| Compound | Symmetry | Case | Method | Remark | Result | measured |
|---|---|---|---|---|---|---|
| NaLiAl2Se4 | C2221 | - | optB88-vdW | - | computed smallest direct gap 2.539 eV | - |
| ordered Al<sub>0.75</sub>In<sub>0.25</sub>P | #215 | +1% biaxial strain in the (001) plane | GLLB-SC | - | computed smallest direct gap 2.811 eV | - |
| Sn3Si5C4Ge4 | P3m1 | - | PBEsol | - | volume 17.6 Å³/atom | - |
| tetragonal TiBaO<sub>3</sub> | #99 | +1.5% biaxial strain in the (001) plane, other dimensions held | PBE | - | lowest optical phonon at the zone centre (negative if imaginary) -211.8 cm⁻¹; mean electronic relative permittivity 5.812; long-wavelength refractive index (mean over directions) 2.411; birefringence (extraordinary less ordinary index) -0.232 | unstrained TiBaO3 (P4mm): electronic permittivity = 5.76 (approximate, square of visible refractive index 2.4), refractive index = 2.4 (average); unstrained TiBaO3 (tetragonal, P4mm): size of the birefringence = 0.072 (single crystal, at 546.1 nm) |
| CuZnPb2O6 | R3 | - | PBEsol+D3(BJ) | doubtful: the run may have ended in a false, metastable or unconverged electronic or spin state | density of states within about 0.2 eV of the Fermi level 0.606 states/eV per atom; largest spin moment on one atom 0.000 μB | - |
| NaCuZnO2 | I4mm | at 7.5 GPa | PBEsol | - | lattice constant a 3.083 Å; lattice constant c 11.82 Å; density 5.435 g/cm³; mean distance to the nearest neighbour 1.928 Å; mean distance from the Cu site to its 5 nearest neighbours 2.184 Å | - |
| CuRh | #8 | - | r2SCAN | - | density of states within about 0.4 eV of the Fermi level 0.987 states/eV per atom | - |
| InSbO<sub>2</sub>Se<sub>2</sub> | #65 | - | PBE | - | formation energy -0.61 eV/atom | - |